crystal & space group & case & theory & remark & FWHM at 0 K of the luminescence from hole capture by a centre of charge -3 [eV] \\
\hline
monoclinic HfO2 & P21/c & Nb on Hf's site next to a vacancy of O, on the O site with 3 Hf neighbours at a mean 2.08 Å, net spin 1 μB at charge -2 and 2 μB at charge -3, in a metastable form at charge -2 & HSE06 & a lower electronic state was found; the spin is unsure; the host also self-traps holes; such values missed their lab check & 0.41 \\